With r²SCAN+U, we obtain for BiNiSc2O6 (R3) an enthalpy of formation of -2.47 eV per atom. With r2SCAN, we obtain for MnCoRhZn (F-43m, No. 216) a plasma energy ħω_p of 3.68 eV, an rms Fermi velocity ⟨v_F²⟩^(1/2) of 4.34 ×10⁵ m/s and a product of resistivity and mean free path of 16.8 ×10⁻¹⁶ Ω m². Calculations on TiNi2Pd3 (Cmmm, No. 65) with r2SCAN yield a mean atoms-in-molecules (AIM) charge on Ti of 1.56 e, a mean atoms-in-molecules (AIM) charge on Ni of 0.00 e and a mean atoms-in-molecules (AIM) charge on Pd of -0.52 e. Calculations on CeBrCl3 (C2/m, No. 12) with r²SCAN+rVV10 yield a calculated bandgap energy of 0.84 eV. With r2SCAN, we obtain for TiMnCoRh (F-43m, No. 216) an average Bader volume of Ti of 9.3 Å^3, an average Bader volume of Mn of 11.3 Å^3, an average Bader volume of Co of 14.2 Å^3 and an average Bader volume of Rh of 19.4 Å^3. With r²SCAN+U, we obtain for Fe2BP3O12 (P63/m, No. 176) an effective mass of holes in the a–b plane of 24 m₀ and a mh* along c of 7.0 m₀. With r2SCAN, we obtain for SrAg3Zn2 (Cmcm, No. 63) a principal component of the electric field gradient at the strontium site of 3.23 ×10²¹ V/m², an electric field gradient asymmetry η at the strontium nucleus of 0.72, a magnitude of the Sr quadrupole coupling constant of 23.8 MHz, a max. NQR freq. (Sr) of 3.80 MHz, a principal component of the electric field gradient at the zinc site of 1.49 ×10²¹ V/m² and an electric field gradient asymmetry η at the zinc nucleus of 0.95. Calculations on BaSrBi (P4/nmm, No. 129) with r²SCAN+rVV10 yield a largest on-site spin moment (sphere-integrated) of 0.20 Bohr magnetons. With r2SCAN, we obtain for YFe3Ga2 (P6/mmm, No. 191) a Fe–Ga nearest-neighbor distance of 2.51 Å and an Y–Ga nearest-neighbor distance of 2.98 Å. Calculations on Ag2AuGe (C2/c, No. 15) with r2SCAN yield a bandwidth of hyperbolic dispersion of 0.00 eV and a ⟨ε2^inter⟩ (800–2500 nm) of 42. Calculations on C24H16FeN10Se2 (P-1, No. 2) with r²SCAN+rVV10 yield a principal component of the electric field gradient at the iron site of -2.88 ×10²¹ V/m², an electric field gradient asymmetry η at the iron nucleus of 0.48, a principal component of the electric field gradient at the selenium site of 57.0 ×10²¹ V/m² and an electric field gradient asymmetry η at the selenium nucleus of 0.04. Calculations on Ca2CoSi2O7 (P-421m, No. 113) with r²SCAN+U yield a shear modulus μ of 34.2 GPa, a Young modulus of 91.7 GPa, a Poisson ratio (ν) of 0.34, a volumetric mass density of 3.33 g/cc, a bulk modulus −V(∂P/∂V) of 96.6 GPa and an AU of 0.88.